* rock-salt titanium monocarbide: rVV10 energy of formation -0.79 eV/atom; vs experimental value: formation enthalpy = -184.1 kJ/mol (298.15 K, oxygen bomb calorimetry)